Calculated properties

crystal	system	method	remark	result
zinc-blende GeSi	Fe-on-Ge substitution	r²SCAN with HSE06 band edges	unreliable, as a larger cell changes the relaxation energy greatly; this method missed its lab check on levels	d_FC (hole capture, initial charge state -1) 0.21 eV
a-InGaO (In:Ga = 3:1)	In atom (bonded to 6 O; 3.07 Å from the defect) at interstitial H (charge +1; as a hydroxyl; nearest metals In at 2.5 Å, In at 2.7 Å, In at 2.9 Å, In at 3.0 Å and In at 3.1 Å)	HSE06 on r²SCAN geometries	such values missed their lab check, which had only other elements; a learned potential made the glass	¹¹⁵In C_Q 140 MHz
Si(111) with every top Si atom bearing a single F	etch step (*Si)3SiF + NF3(g) → (*Si)2SiF2 + *Si(NF2) (NF3 breaking the Si-Si back bond), surface unit cell of 1.15 nm²	rev-vdW-DF2//r²SCAN+rVV10	not checked against measurements; a ligand bridges two atoms, which the equation doesn't show; other bonds change too	energy change from the separated reactants to the product -0.55 eV
gas-phase dissociative ionization e⁻ + Hf(CF3)(NMe2)3 → Hf(CF3)(NMe2)2 + NMe2⁺ (rearranged) + 2 e⁻	-	PBE0-D3(BJ)//ωB97X-D3(BJ)	not checked against measurements	thermochemical threshold at 0 K 10.09 eV
pristine CoSi2(111) terminated by a complete Si–Co–Si triple layer	Ti atom (bonded to 4 O, and to Co of the surface) of intact adsorbed Ti(OMe)4, coverage = 0.91/nm2	r²SCAN on r²SCAN+rVV10 geometries	-	Bader effective charge of titanium in the ground state 2.02 e; Bader charge of Ti with the core hole (hole charge included) 1.69 e; screening electrons gained by the adsorbate with the core hole (Bader count, which overstates charge transfer) 1.21
HCOOH on the TMM-covered Ru(0001) surface (2.9 TMM nm⁻²)	1.02 nm² cell, tmm: trimethylenemethane	optB88-vdW//rev-vdW-DF2	the same calculation in rev-vdW-DF2 missed its lab check on clean surfaces	E_ads (negative if bound) -0.49 eV; change in adsorbate binding energy from the clean surface (positive = weakened, negative = strengthened) 0.38 eV
clean rhodium (111) surface	ordered monolayer of the thiol C11H24OS (R-SH → RS* + ½ H2, R = 11-hydroxyundecyl)	rev-vdW-DF2	this kind of calculation missed its lab check	most favourable monolayer density in terms of energy per molecule (of 4.02, 4.6 and 5.36) 4.02 molecules/nm²
vitreous GeSe2	one CO2 molecule, most stable site in a single supercell, center 3.14 Å from the nearest unperturbed host atom, shortest guest–host distance d(C–Se) = 3.28 Å	r²SCAN+rVV10	not checked against measurements; a learned potential made the glass	ΔE_sol (free gas → dissolved state, negative if exothermic) -0.41 eV; zero-point correction to the dissolution energy 0.01 eV
cubic ZnS (F-43m) with Al on 6.25% of the Zn sites (1.6×10²¹ cm⁻³)	periodic array of neutral dopants, at the undoped r2SCAN lattice	r²SCAN	not checked against measurements	spin-orbit-induced change in the band-filling energy E_F − E_c of the undoped host at equivalent rigid-band electron doping 0.000 eV
reaction [Te(HO2)(OH)3](aq) ⇌ [TeO(HO2)(OH)2]⁻(aq) + H⁺(aq)	ligand, in any protonation state: peroxide	DLPNO-CCSD(T)/CBS//B3LYP-D4 plus ωB97M-V/SMD solvation with no outer waters and a literature proton hydration energy	the same calculation in ωB97M-V/SMD missed its lab check; the method's mean absolute error on like measurements is 4.4 log units	acid dissociation constant (pKa) at 25 °C 7.4
GeO2 on Ge(001) (model 2)	O atom (bonded to 2 Ge at 1.77 to 1.80 Å with an angle of 134°; 3.5 Å from the defect's centre; 0.3 Å into the Ge from the interface) at a Ge dangling bond (backed by three Ge) (charge -1; 2.0 Å into the Ge from the interface) in a stack	PBEsol ΔSCF on HSE06 geometries	atoms' shifts narrowly missed their lab check; one small model of the interface; includes this model's interface dipole	ΔBE(O 1s) vs. the interior mean of defect-free amorphous GeO2 -1.52 eV; oxygen 1s chemical shift excluding final-state screening, referred to the average photoemission line inside the amorphous GeO2 film without the defect -0.30 eV; final-state contribution to the O 1s core-level shift relative to the mean line inside defect-free amorphous GeO2 -1.22 eV
a-InZnO (In:Zn = 1:3)	O atom (bonded to 3 Zn at 1.90 to 1.94 Å), pristine, quenched model 5	LAK on r²SCAN geometries	such values missed their lab check; a learned potential made the glass	oxygen-17 quadrupolar coupling C_Q 3.31 MHz
monoclinic gallium oxide	vacancy–Mg defect pair (Vac_Ga–Mg_Ga), Ga sites: CN = 4 to O, d_avg = 1.84 Å, and CN = 6 to O, d_avg = 2.00 Å, M = 2 μB (q = -2), 1 μB (q = -3), metastable at q = -2	HSE	the pair isn't bound at some charges; an unsure charge correction; its two charges lie on unlike sites	ΔQ in the one-dimensional configuration coordinate diagram (-2/-3) 2.83 amu^½ Å; largest single-atom relaxation between charge states -2 and -3 0.17 Å
a-InGaO (In:Ga = 1:5)	Ga atom (bonded to 4 O; 3.60 Å from the defect) at an O vacancy (charge 0; the missing O was bonded to 1 In and 2 Ga; nearest metals Ga at 1.5 Å, Ga at 1.7 Å, In at 2.2 Å, Ga at 3.5 Å and Ga at 3.6 Å)	r²SCAN	such values missed their lab check; a learned potential made the glass	⁷¹Ga QCC (C_Q) 29.5 MHz; EFG tensor asymmetry 0.73
amorphous In-Ga-Zn-O (In:Ga:Zn = 1:2:1)	In atom (neighbours O at 2.11, 2.14, 2.14, 2.14 and 2.34 Å; nearest metal Ga at 3.12 Å), pristine, quenched model 6	LAK ΔSCF on r²SCAN geometries	not checked against measurements; a learned potential made the glass	indium 3d core-level binding energy minus its mean value in the film without defects 0.22 eV
a-GaZnO (Ga:Zn = 1:1)	Ga atom (bonded to 4 O; 3.03 Å from the defect) at interstitial H (charge -1; as a hydroxyl; nearest metals Zn at 2.2 Å, Ga at 2.5 Å, Zn at 2.5 Å, Zn at 2.7 Å and Ga at 3.0 Å)	r²SCAN	such values missed their lab check; a learned potential made the glass; metals trap two of the electrons; the sign means little, as η is near 1	⁷¹Ga QCC (C_Q) 14.5 MHz; EFG tensor asymmetry 0.99